HLE17 predicts that HfTi2SiO8 (space group Cmm2) (remark: doubtful) has an effective mass of electrons of 2.00 m_0.
DFT-r2SCAN predicts that Sr2MnPbTe4 (space group P2/m) (remark: doubtful) has an effective mass of electrons of 0.57 m_0.
rVV10 predicts that CdSn2I4Br2 (space group C2/m) has an effective mass of electrons of 0.37 m_0.
DFT (LDA) gives ordered MoS1.75Se0.25 (space group Cm) (remark: doubtful) an effective mass of electrons of 0.60 m_0.
DFT-PBEsol predicts that In2GaAl2P5 (space group R3m) has an effective mass of electrons of 0.13 m_0.
DFT-PBEsol gives In2Al5Sb4As3 (space group R3m) (remark: doubtful: the gap is so narrow that the bands may be inverted) an effective mass of electrons of 0.04 m_0.
r2SCAN+D4 predicts that RbAgGaF5 (space group Pmmm) has an effective mass of electrons of 0.61 m_0.
DFT (LDA) predicts that MgCd5S4Te2 (space group P1) has an effective mass of electrons of 0.09 m_0.
AM05 predicts that KScZr2O6 (space group Imm2) has an effective mass of electrons of 1.53 m_0.
PBEsol+D3 predicts that ordered GaTe0.5Se0.5 (space group R3m) (remark: doubtful: the gap is so narrow that the bands may be inverted) has an effective mass of electrons of 0.07 m_0.
DFT (LDA) predicts that Tl4InBr3I2 (space group C2/m) has an effective mass of electrons of 0.23 m_0.
TASK predicts that Tl2ICl (space group Amm2) has an effective mass of electrons of 0.68 m_0.
r2SCAN+D4 predicts that Li2TlGaS4 (space group I-4) has an effective mass of electrons of 0.38 m_0.
DFT-r2SCAN gives Ba4Tl3InBiAs3 (space group Cm) (remark: doubtful) an effective mass of electrons of 0.67 m_0.
SCAN gives PbZn3Se4 (space group R3m) an effective mass of electrons of 0.64 m_0.
r2SCAN+D3(BJ)-ATM predicts that B6NP5 (space group Pmm2) has an effective mass of electrons of 0.36 m_0.